Compound & Symmetry & Case & Theory & Remark & Result \\
\hline
Rh & Fm-3m & Nb on Rh's site & PBEsol + defect scattering theory & - & dilute-limit defect resistivity per at.% 2.31 μΩ cm per at.% \\
Zr$_4$Al$_3$ & P6/mmm & Cl$_{i}$ & LAK + defect scattering theory & not checked against measurements; a host atom left its site as it relaxed & direction-averaged residual resistivity per atomic percent in the dilute limit 33.5 μΩ cm per at.% \\
Mo$_3$Al & Pm$\bar{3}$n & Cu$_{Mo}$ & LAK + defect scattering theory & not checked against measurements & dilute-limit defect resistivity per at.% 49.7 μΩ cm per at.% \\
RuSi & Pm$\bar{3}$m & Co$_{Ru}$ & PBEsol + defect scattering theory & not checked against measurements; it's magnetic in only some functionals & dilute-limit defect resistivity per at.% 1.63 μΩ cm per at.% \\